An O atom (bonded to 3 In; 3.61 Å from the defect) at an O vacancy (charge +2; the missing O was bonded to 2 In and 1 Ga; nearest metals In at 2.2 Å, In at 2.2 Å, Ga at 2.9 Å, In at 3.1 Å and Ga at 3.2 Å) in amorphous In-Ga oxide (In:Ga = 2:1) was studied in DFT-r2SCAN (remark: such values missed their lab check; a learned potential made the glass), where its quadrupole coupling C_Q of ¹⁷O equals 6.30 MHz and its field-gradient asymmetry η equals 0.22. Interstitial platinum (Pt_i) in ferroelectric LiTaO3 (growth conditions chosen to minimise the dopant's formation energy, Pt chemical potential 0 eV referenced to the element) was studied in r2SCAN with HSE06 band edges (remark: a lower state may be missing; not checked against measurements), where its formation energy with Fermi level at valence band top (charge +3) equals -4.91 eV, its formation energy with Fermi level at valence band top (charge +1) equals 1.82 eV, its formation energy with Fermi level at valence band top (charge 0) equals 4.93 eV, its formation energy with Fermi level at valence band top (charge -1) equals 9.71 eV and its formation energy with Fermi level at valence band top (charge -2) equals 14.42 eV. Within B3LYP-D4/C-PCM, HF-induced splitting of SiH2(GeH3)-GeH3 (SiGe model cluster) at its Si–Ge bond with H3O⁺ as co-reactant under aqueous conditions (3 additional explicit water molecules, 1 M preassociated etchant, associative pathway) (remark: this method missed its lab check; ωB97M-V's barriers for Ge and SiGe are far above those from measured etch rates) is found to have a Gibbs energy rise at 25 °C (between the two points that set ωB97M-V's barrier) of 142.4 kJ/mol. the dissociation of adsorbed SiCl4 into adsorbed SiCl3 and adsorbed Cl on the Si-terminated (111) surface of CoSi2 precovered with 9.0 Cl per nm² (A = 1.12 nm²) was studied in harmonic transition-state theory on rev-vdW-DF2 (remark: this method missed its lab check on clean surfaces' barriers; the surface itself rearranges; the barrier may be too high, as the path starts above the reactants' lowest state; the saddle has no imaginary mode on a rigid slab; the layer rearranges into a higher form than its reference, and a lower one may exist; may include a further rebuilding of the surface; the saddle is mainly another motion than the bond's breaking; may be too fast, as any rise to the separated fragments isn't counted), where its log10 of the forward rate constant in s⁻¹ (200 °C) equals -22.5, its log10 of the forward rate constant in s⁻¹ (300 °C) equals -16.5 and its log10 of the forward rate constant in s⁻¹ (400 °C) equals -12.3. Within ωB97M-V/C-PCM//B3LYP-D4, the aqueous cleavage of the Si-N bond of SiCl(OH)2-NHSiH3 (a cluster model of nitride with leftover Cl) by water (helped by NH3) (associative pathway, 3 additional explicit waters, etchant concentration 1 mol/L) (remark: this method missed its lab check; the change with temperature is unreliable; ωB97M-V's Si-N barriers are far below those from measured etch rates) is found to have a log10 of the Eyring rate per bond in s⁻¹ (80 °C, 1 mol/L of etchant) of 1.3. Within LAK on r2SCAN geometries, BAs (space group F-43m) doped with O to 2.3×10²¹ cm⁻³ (6.25% substitution of As) (periodic neutral dopants on C_2v sites, pristine r2SCAN cell, no SOC) (remark: not checked against measurements; the valence band edge is ill-defined) is found to have a calculated mean energy of the second-lowest majority-spin impurity band in the gap (above the valence band edge) of 0.78 eV, a calculated bottom of the second-lowest majority-spin impurity band in the gap (above the valence band edge) of 0.55 eV, a calculated top of the second-lowest majority-spin impurity band in the gap (above the valence band edge) of 1.08 eV, a filling of the second-lowest majority-spin impurity band in the gap of 0.0 %, a share on O of the second-lowest majority-spin impurity band in the gap of 4 % and a share on O's neighbors of the second-lowest majority-spin impurity band in the gap of 54 %. Li on Ga's site next to interstitial H in beta-Ga2O3 (C2/m) (on the Ga site with 4 O neighbours at a mean 1.84 Å, net spin 1 μB at charge 0 and 0 μB at charge -1) was studied in DFT-HSE06 (remark: the carrier changes its orbital on the way; such barriers missed their lab check, and real ones can be far lower), where its classical capture barrier from the configuration-coordinate curves (electron capture at charge 0) equals 0.36 eV and its Marcus capture barrier (electron capture at charge 0) equals 0.58 eV. a regular Si-Ge bond near the interface of SiO2 on Ge(001) (0.2 Å into the amorphous SiO2 from interface 2, total charge 0, reaction: Si-Ge + H2O → Si-OH + H-Ge) was studied in HSE06 + transition-state theory with a kT/h prefactor (remark: one path at one site in one model; the bonds that change differ from those named; not checked against measurements), where its log10 of the zero-point-corrected forward rate per second (at 125 °C) equals 1.2, its log10 of the zero-point-corrected forward rate per second (at 400 °C) equals 6.2, its log10 of the zero-point-corrected reverse rate per second (at 125 °C) equals 0.7 and its log10 of the zero-point-corrected reverse rate per second (at 400 °C) equals 5.9. the homogeneous gas-phase protolytic reaction between Ir(CH3O)F5 and CH3OH producing Ir(CH3O)2F4 and HF was studied in PW6B95-D3(BJ) on a saddle from the learned potential OrbMol-v2 (remark: not checked against measurements; DFT didn't confirm this saddle; strong spin-orbit coupling is left out), where its transition-state electronic energy relative to the separated reactants (quartet path, step 1 of 2) equals -5.9 kJ/mol. An H atom (of a hydroxyl; nearest O at 0.980 and 1.73 Å; its O has Ga at 2.10 Å (which has 6 O), In at 2.13 Å (6 O), In at 2.33 Å (5 O)) at interstitial H (charge +1; as a hydroxyl; nearest metals Ga at 2.3 Å, In at 2.4 Å, Ga at 2.5 Å, In at 2.7 Å and Ga at 2.8 Å) in non-crystalline In-Ga oxide of metal composition In:Ga = 1:5 was studied in DFT-r2SCAN (remark: such values missed their lab check, which had only other elements; a learned potential made the glass), where its quadrupole coupling C_Q of ²H equals 0.236 MHz and its field-gradient asymmetry η equals 0.13. Within PBEsol ΔSCF on r2SCAN geometries, a vacancy–phosphorus defect pair (V_Si–P_C) in 4H-SiC (4H polytype, charge -3, on the Si site with 4 C at 1.88 to 1.89 Å and the C site with 4 Si at 1.89 Å, atom: P with 3 Si at 2.18 Å, part of the defect) (remark: such values missed their lab check, which had only other elements) is found to have a core-level P 2p binding-energy shift (relative to P on Si's site at charge +1) of -4.99 eV. An O atom (bonded to 1 In and 3 Zn at 1.95 to 2.17 Å) in non-crystalline In-Zn oxide of metal composition In:Zn = 1:1 (undefected host, quenched structure no. 6) was studied in HSE06 on r2SCAN geometries (remark: such values missed their lab check; a learned potential made the glass), where its quadrupole coupling C_Q of ¹⁷O equals 2.89 MHz. A Zn atom (bonded to 3 O and 1 H; to 4 O without the defect; 1.83 Å from the defect) at an O vacancy holding one H (charge +1; as H on metal; the missing O was bonded to 1 In, 1 Ga and 2 Zn; nearest metals Ga at 1.8 Å, Zn at 2.0 Å, In at 2.5 Å, Zn at 2.6 Å and Ga at 3.2 Å) in amorphous mixed oxide of indium, gallium and zinc in the atomic proportions 1:1:4 was studied in DFT-r2SCAN (remark: not checked against measurements; a learned potential made the glass; without the cell's charged background, about 0.2 eV higher per unit of positive charge; with the core hole its sign may differ), where its initial-state Zn 1s binding-energy shift (relative to its element's mean in the defect-free film) equals 0.76 eV and its initial-state Zn 1s binding-energy shift (relative to the same atom without the defect) equals 0.73 eV. Within DFT-r2SCAN, a Zn atom (bonded to 4 O at 1.91 to 2.01 Å) (the lower in coupling of 2 such) in non-crystalline In-Zn oxide of metal composition In:Zn = 1:5 (undefected host, quenched structure no. 3) (remark: such values missed their lab check; a learned potential made the glass) is found to have a quadrupole coupling C_Q of ⁶⁷Zn of 17.3 MHz and a field-gradient asymmetry η of 0.25. a near-interface V_Ga for SiO2 on polar-face GaN (3.3 Å into the GaN from interface 1 (Ga-face (0001) GaN against SiO2), site bonded to 4 N) was studied in DFT-r2SCAN (remark: one site in one model; a metastable level in HSE06; the defect moves or rebonds away from this site; a broken-symmetry spin state; the same calculation in HSE06 missed its lab check), where its transition level above valence band of GaN (+2/+1) equals 0.16 eV. the gas-phase ligand exchange Ni(acac)2 + SiCl4 → Ni(acac)Cl + SiCl3OC(CH3)(CHC(CH3)(O)) (acac: acetylacetonate) was studied in r2SCAN-D4//ωB97X-D3(BJ) (remark: not checked against measurements; a ground state's spin is unsure), where its transition-state enthalpy at 298 K (relative to the separated reactants, triplet path, step 1 of 2) equals 3.3 kJ/mol.